Simulation summary

Ti2GeSi3 (Pmmn), (010) surface, ending in Ti2GeSi3 over Ti2GeSi3; r²SCAN; surface energy: 1.5 J/m²
Bi3P (R3m); r2SCAN+rVV10; exfoliation energy per unit area: 35.7 meV/Å²; energy of exfoliation: 142 meV per atom; work function difference ΔΦ between the two faces of the monolayer: 0.41 eV; single-layer thickness (outermost atoms, center to center): 5.31 Å; single-layer strain on separation from the parent crystal: -3.0 %
cubic ScF3, vacant fluorine site (Va_F), in the growth limit that most favours this defect; r2SCAN with HSE06 band edges; formation energy at the VBM for charge state +1: -5.84 eV; formation energy at the VBM for charge state 0: 1.15 eV; formation energy at the VBM for charge state -1: 9.37 eV
monoclinic ZrO2 (P21/c), chlorine at the oxygen position complexed with magnesium at the zirconium position (Cl_O–Mg_Zr); HSE06; net spin moment at charge +3: 0 μB; net spin moment at charge -1: 0 μB; net spin moment at charge -2: 1 μB
Ba2BiCoO6 (I4/mmm), (001) surface, ending in O over 2 Ba and, on the other side, ending in BiCoO4 over O; r²SCAN; average surface energy: 0.85 J/m²; directionally averaged mean tensile surface stress f: 2.5 N/m
Ba2FeTaO6 (Fm-3m), (100) surface, ending in half a plane of Ba2O2 over FeTaO4, from the bulk band edges; HSE06; VBM depth below vacuum: 4.8 eV
CaIrSn (P4/nmm); r2SCAN+rVV10; dNN(Ir–Sn): 2.68 Å; dNN(Ca–Ir): 3.09 Å
Zr3TiO(110) slab (Pm-3m), top layer 2 Zr, then ZrTiO and, on the other side, top layer ZrTiO, then 2 Zr; r²SCAN; average surface energy: 2.05 J/m²; directionally averaged mean tensile surface stress f: 1.8 N/m